Q: What does PET-OMat-S (machine-learned potential) give for Cd2HgS3 (space group P3m1)?
A: The Voigt–Reuss–Hill shear modulus is 17.71 GPa, the aggregate Young's modulus Y (VRH) is 47.71 GPa, the C11 is 81.42 GPa, the C12 is 39.89 GPa, the C13 is 34.59 GPa and the C33 is 86.08 GPa.

Task: estimate the GGA-PBEsol result for a neutral missing yttrium atom in sodium yttrium sulfide (NaYS2) (space group R-3m) (simulation box of 28 atoms) (remark: doubtful: the moment doesn't fit the electron count, so bands are partly filled on this k-mesh).
Answer: total magnetic moment per cell 2.567 μB and maximum local spin moment 0.202 μB